PBE0-D3(BJ)//ωB97X-D3(BJ) gives the gas-phase dissociative electron attachment e⁻ + ScH(tBu)2 → Sc(tBu)2⁻ + H (remark: not checked against measurements) a reaction threshold energy from thermochemistry at 0 K of 2.44 eV. DD-RSH-CAM predicts that a vanadium substitutional on B in c-BN (remark: this method missed its lab check on levels) has a ZPL of the conduction-band-to-defect transition (initial charge state +1) of 4.48 eV, a lattice relaxation energy for electron capture by the +1 charge state of 0.57 eV, an average phonon energy for electron capture in charge state +1 of 132 meV, a lower-bound estimate of the Huang–Rhys parameter S for electron trapping in charge state +1 of 4.3, a classical electron capture barrier ΔE_b (initial charge +1) of 6.66 eV and an emission peak energy for radiative electron capture in charge state +1 of 3.91 eV. rev-vdW-DF2 predicts that CH3C on the Al/Cu-terminated η2-CuAl(001) surface, with a the longest and b the shortest cell axis (remark: this method missed its lab check) has a ΔE_f [CH4(g)/H2(g) reference] of 2.16 eV. HISS gives a defect pair of a Lu substitutional on Hf and a Lu substitutional on Hf in m-HfO2 (net spin 0 μB at charge 0 and 1 μB at charge -1, in a metastable form at charge -1) (remark: one charge is never the lowest (negative U)) a ΔQ (0/-1) of 7.56 amu^½ Å and a ΔR_max between charge states 0 and -1 of 1.49 Å. PBEsol on rescaled r2SCAN geometries predicts that the O interstitial in RuTi (Pm-3m, no. 221) (under 1 bar of O2, if no compound forms) (remark: not checked against measurements; beyond the dilute limit, so only a formal value) has a log10 of the oxygen solubility (atoms per host atom) at 100 °C of 15.9, a log10 of the oxygen solubility (atoms per host atom) at 400 °C of 6.9 and a log10 of the oxygen solubility (atoms per host atom) at 800 °C of 2.8. DFT-LDA gives Ba,W-codoped polar orthorhombic ZrO2 (Pca2₁) with 3.12% Ba and 3.12% W on the cation sites (stress-free, one quasi-random Zr30BaWO64 cell, uniform polarization reversal through the tetragonal structure) (remark: not checked against measurements) a ferroelectric switching energy barrier of 31.2 meV per formula unit, a relative energy of the reversed state (initial state = 0, dopants not redistributed) of -11.1 meV per formula unit and a switched charge density along c divided by two (P_s) of 55.5 μC/cm2. r2SCAN+rVV10 predicts that the band of the C-H stretch of CH3 bonded to C (the higher in wavenumber of 2 such; 2 modes per cell) at the reacting site after the step SiH3(NiPr2) → SiH3* + NiPr2* on bare (110)-oriented Mo (1.1 nm² cell) (remark: such values missed their lab check in r2SCAN+rVV10; the product may have lower forms) has an intensity-weighted mean harmonic frequency of 3059 cm⁻¹, a Morse estimate of the anharmonic vibrational wave number of 2914 cm⁻¹ and a harmonic vibrational frequency upon H-to-D isotopic substitution of 2250 cm⁻¹. CCSD(T)//ωB97X-D3(BJ) gives the gas-phase dissociative ionization e⁻ + Sn(allyl)Cl3 → Sn(allyl)Cl2⁺ (rearranged) + Cl + 2 e⁻ (remark: not checked against measurements) a reaction threshold energy from thermochemistry at 0 K of 10.86 eV. rev-vdW-DF2 predicts that the surface step SiF2CH3* → CH3* + SiF2* on molybdenum/silicon-terminated tetragonal MoSi2(110) has a d_TS(C-Si), breaking bond of 2.20 Å, a ν_imag of the transition state (magnitude, slab frozen) of 203 cm⁻¹, a q_Bader(ads) at the TS of -0.48 e and a ZPE correction to E_a,fwd of -0.04 eV. r²SCAN predicts that interstitial N at the coincidence interface of Si-terminated CoSi2(111) with Ru(0001) (one solute atom per 0.86 nm², matched at 7:13 surface cells, rotated by 5.2°, Ru strained by 2% and 2%) (remark: not checked against measurements; an idealized interface, with no sites tried inside the Ru; it has slipped into the other material's first layer) has a segregation energy from its most stable form, which pushes one Co off its site into an interstice, in bulk CoSi2 (negative if bound) (most stable site) of -0.62 eV. r²SCAN gives a Zn atom (bonded to 4 O; 2.98 Å from the defect) at an O vacancy holding one H (charge +1; as H on metal; the missing O was bonded to 1 In, 2 Ga and 1 Zn; nearest metals Ga at 1.8 Å, In at 2.0 Å, Ga at 2.6 Å, Zn at 3.1 Å and Ga at 3.2 Å) in amorphous InGaZnO_x (In/Ga/Zn molar ratio 3/2/1) (remark: not checked against measurements; a learned potential made the glass; without the cell's charged background, about 0.2 eV higher per unit of positive charge; with the core hole its sign may differ) an initial-state Zn 1s core-level binding energy shift relative to the Zn average in the defect-free film of 0.26 eV and a defect-induced initial-state shift in the Zn 1s binding energy of the same atom of 0.31 eV. GGA-PBEsol gives Zn/Hf co-substituted wurtzite AlN with cation-site fractions of 16.7% Zn and 16.7% Hf ((0001) film at -1% biaxial strain, one quasi-random Al32Zn8Hf8N48 cell, uniform polarization reversal through the layered hexagonal structure) (remark: the same calculation in r2SCAN+rVV10 missed its lab check; real films switch at far lower fields) a homogeneous-switching coercive field from the path's steepest slope, forward of 29.3 MV/cm and a backward intrinsic coercive field (maximum-slope estimate from the switching path) of 29.3 MV/cm.